{"compound": "(11-20) CoSi4Ti surface", "space_group": "R-3m, No. 166", "system": "9.0 Å thick film", "method": "DFT (LDA)", "remark": "doubtful: it includes the strain energy of another functional's geometry", "surface energy [J/m²]": 1.99}
{"compound": "titanite-type CaGe2O5", "space_group": "C2/c", "system": "Nb substituting for Ge (6-fold site), 1 in 8", "method": "DFT-HSE06", "substitution energy [eV]": -2.68}
{"compound": "(100) AsSU surface", "space_group": "P4/nmm, No. 129", "system": "3.8 Å thick film", "method": "DFT-PBEsol", "work function [eV]": 4.98}
{"compound": "(101) Cu2PSe4 surface", "space_group": "I-42m, No. 121", "system": "14.5 Å thick film", "method": "HISS", "calculated band gap [eV]": 0.00}
{"compound": "Al3Ge2Mg3Pt", "space_group": "P-62m, No. 189", "system": "point defect Pb_Ge, site fraction 1/6", "method": "DFT-PBEsol", "substitution energy [eV]": 1.06}
{"compound": "BaCs2S4Zn2", "space_group": "C2/m, No. 12", "method": "MS-B86bl", "remark": "doubtful: it includes the strain energy of another functional's geometry", "formation energy [eV per atom]": -1.21}
{"compound": "bixbyite In2O3", "space_group": "Ia-3, No. 206", "system": "point defect Fe_In (site 1 of 2), site fraction 1/16", "method": "PBEsol+SOC", "net spin moment of the cell [μB]": 1.099, "largest spin moment on one atom [μB]": 1.118, "largest orbital moment on one atom, in size [μB]": 0.783}
{"compound": "GaOZr3", "space_group": "Cmcm, No. 63", "method": "HISS", "calculated band gap [eV]": 0.00}
{"compound": "AgBaGaGe2", "space_group": "I-4m2, No. 119", "method": "DFT-r2SCAN", "volume [Å³ per atom]": 22.9}
{"compound": "AgCaLaSi3", "space_group": "Fmmm, No. 69", "system": "point defect Al_Si (site 1 of 2), site fraction 1/12", "method": "DFT-HSE06", "density of states within about 0.4 eV of the Fermi level [states/eV per atom]": 0.300}
{"compound": "Nb5Cr4Al", "space_group": "P4/mmm", "system": "(110) surface, 8.8 Å film", "method": "DFT-r2SCAN", "mean distance to the nearest neighbour [Å]": 2.580, "distance between the film's outermost nuclei [Å]": 7.080, "shortest distance between two atoms [Å]": 2.481}
{"compound": "Ga3InSSe3", "space_group": "Pm, No. 6", "system": "free-standing 2D crystal, 1 monolayer", "method": "GW (G0W0@PBEsol)", "calculated smallest direct gap [eV]": 3.410}
{"compound": "(001) scheelite-type BiF4Li surface", "system": "5.6 Å thick film", "method": "MACE-MPA-0 (machine-learned potential)", "surface energy [J/m²]": 0.48}
{"compound": "V3C2", "space_group": "R-3c", "method": "PBEsol+DMFT", "largest lasting moment of a d shell in the paramagnet [μB]": 0.139, "largest instantaneous moment of a d shell [μB]": 1.776, "mass enhancement of the quasiparticles": 1.223}
{"compound": "Ca3AuIn3Ge2", "space_group": "P-62m", "system": "(10-10) surface, 19.0 Å film", "method": "r2SCAN+SOC", "density of states within about 0.2 eV of the Fermi level [states/eV per atom]": 0.282}
{"compound": "Si3W5", "space_group": "C2/c, No. 15", "system": "point defect Hf_W (15-fold site), site fraction 1/20", "method": "DFT-r2SCAN", "lattice constant a [Å]": 10.85, "lattice constant b [Å]": 9.643, "lattice constant c [Å]": 4.961, "mean distance from the doped site to its 15 nearest neighbours [Å]": 2.911, "change in volume per atom [%]": 1.034}
{"compound": "Al2Pd", "space_group": "Fm-3m, No. 225", "system": "point defect Cd_Pd, site fraction 1/16", "method": "DFT-r2SCAN", "remark": "doubtful", "density of states within about 0.4 eV of the Fermi level [states/eV per atom]": 0.312}
{"compound": "Ca3Ge2In3Rh", "system": "slab model of the (10-10) surface, film thickness ~13 Å, plane indexed on the ordered lattice, Y replacing the outermost Ca atoms", "method": "DFT (LDA)", "work function [eV]": 3.33}
{"compound": "CsHg", "space_group": "P-1, No. 2", "method": "HSE12s+SOC", "density of states within about 0.4 eV of the Fermi level [states/eV per atom]": 0.638}
{"compound": "PtS6SnTi", "space_group": "Cm, No. 8", "system": "point defect Ti_i[0], 27-atom supercell, elemental reference states", "method": "rVV10", "formation energy [eV]": -1.93}
{"compound": "AgC2N2Na", "space_group": "R-3m, No. 166", "system": "point defect Cd_Ag, site fraction 1/4", "method": "DFT-HSE06", "calculated gap between filled and empty levels [eV]": 0.000}
{"compound": "RbTlCdSe2", "space_group": "C2/m", "system": "P substituting for Se (3-fold site), 1 in 12", "method": "DFT-r2SCAN", "net spin moment of the cell [μB]": 1, "largest spin moment on one atom [μB]": 0.379}
{"compound": "NbSi6Ti2", "space_group": "C222, No. 21", "system": "point defect Nb_Si[0] (10-fold site), 36-atom simulation cell", "method": "DFT-HSE06", "density of states within about 0.4 eV of the Fermi level [states/eV per atom]": 0.281}
{"compound": "AgIn", "space_group": "P6/mmm, No. 191", "system": "point defect V_In[0] (site 1 of 2), indium-rich, 36 atoms/cell", "method": "DFT-HSE06", "remark": "doubtful: it includes the strain energy of another functional's geometry", "formation energy [eV]": 0.59}